{"compound": "NiCuAl3", "space_group": "P3m1", "method": "r2SCAN meta-GGA", "ρλ figure of merit for basal-plane transport [10⁻¹⁶ Ω m²]": 13.53, "product of resistivity and electron mean free path along the c direction [10⁻¹⁶ Ω m²]": 18.39, "Hill-averaged Poisson ratio": 0.215, "longitudinal wave speed c_L in a polycrystal [km/s]": 7.292, "shear sound speed (polycrystalline) [km/s]": 4.394, "Debye temperature derived from elastic moduli [K]": 600.4}
{"compound": "rhombohedral diyttrium carbide", "space_group": "R-3m", "system": "-2% biaxial strain in the (0001) plane", "method": "r2SCAN meta-GGA", "ρλ figure of merit for basal-plane transport [10⁻¹⁶ Ω m²]": 15.40, "product of resistivity and electron mean free path along the c direction [10⁻¹⁶ Ω m²]": 41.23, "E_strained − E_unstrained [meV/atom]": 11.09, "avg. in-plane stress (+ = tension) [GPa]": -4.060}
{"compound": "cubic copper", "space_group": "Fm-3m", "system": "+2% uniaxial strain along [111]", "method": "DFT (PBEsol)", "ρλ figure of merit for basal-plane transport [10⁻¹⁶ Ω m²]": 6.554, "product of resistivity and electron mean free path along the c direction [10⁻¹⁶ Ω m²]": 6.614, "E_strained − E_unstrained [meV/atom]": 2.793, "uniaxial stress (tension positive) [GPa]": 4.194}
{"compound": "rock salt yttrium monoselenide", "system": "+2% biaxial strain in the (001) plane, other dimensions held", "method": "DFT (PBEsol)", "ρλ figure of merit for basal-plane transport [10⁻¹⁶ Ω m²]": 10.89, "product of resistivity and electron mean free path along the c direction [10⁻¹⁶ Ω m²]": 10.50, "E_strained − E_unstrained [meV/atom]": 13.14, "avg. in-plane stress (+ = tension) [GPa]": 4.251}
{"compound": "L12 YPt3", "space_group": "Pm-3m", "system": "+1% biaxial strain in the (001) plane", "method": "DFT (PBEsol)", "ρλ figure of merit for basal-plane transport [10⁻¹⁶ Ω m²]": 10.49, "product of resistivity and electron mean free path along the c direction [10⁻¹⁶ Ω m²]": 10.23, "E_strained − E_unstrained [meV/atom]": 2.790, "avg. in-plane stress (+ = tension) [GPa]": 2.577}
{"compound": "W2Ag", "space_group": "P-3m1", "method": "DFT (PBEsol)", "ρλ figure of merit for basal-plane transport [10⁻¹⁶ Ω m²]": 9.753, "product of resistivity and electron mean free path along the c direction [10⁻¹⁶ Ω m²]": 7.978}
{"compound": "fluorite-type lanthanum dihydride", "system": "-1% biaxial strain in the (001) plane", "method": "r2SCAN meta-GGA", "ρλ figure of merit for basal-plane transport [10⁻¹⁶ Ω m²]": 16.98, "product of resistivity and electron mean free path along the c direction [10⁻¹⁶ Ω m²]": 17.67, "E_strained − E_unstrained [meV/atom]": 0.896, "avg. in-plane stress (+ = tension) [GPa]": -0.948}
{"compound": "L10 titanium aluminide", "method": "DFT-LDA", "ρλ figure of merit for basal-plane transport [10⁻¹⁶ Ω m²]": 7.627, "product of resistivity and electron mean free path along the c direction [10⁻¹⁶ Ω m²]": 10.31}